GaMe3 adsorbed on bare amorphous InGaZnO4, coverage 0.86 per nm², reacted: split into GaC2H6 (on O) and CH3 (on Ga), 1 Ga-C bond opened by r2SCAN+rVV10 (remark: not checked against measurements; one small patch, and a learned potential made the glass; other products may be lower) => reactive adsorption energy from the gas (negative if exothermic) -2.74 eV
TiN(111) with a mixed O/OH termination (O:OH = 2:1) filling all sites of the next N layer, C atom (in C4HF5, which has no bond to the surface; bonded to H and 2 C) of reacted hexafluorobutadiene (split into C4HF5 (with H from the slab, with no bond to the surface) and HF (with H from the slab, with no bond to the surface)), surface coverage 1.08 nm⁻² by r2SCAN on r2SCAN+rVV10 geometries (remark: an idealized termination; other products may be lower) => Bader charge of C (ground state) 0.34 e
amorphous Ti38B25N37 with one Ti atom replaced by Ag, arithmetic mean over sites by r²SCAN (remark: not checked against measurements; a learned potential made the glass; only 2 sites gave a value; sites were chosen for an easy hop of the host's atom) => binding energy to a neighbouring Ti vacancy (positive if they attract) 0.40 eV
gas-phase reaction Ir(acac)(C4H6) → Ir(acac) + butadiene, C4H6: butadiene, acac: acetylacetonato by PBE0-D3(BJ) (remark: not checked against measurements) => bond dissociation enthalpy at 298 K 410.5 kJ/mol, reaction entropy at 298 K and 1 bar 195 J/(mol K)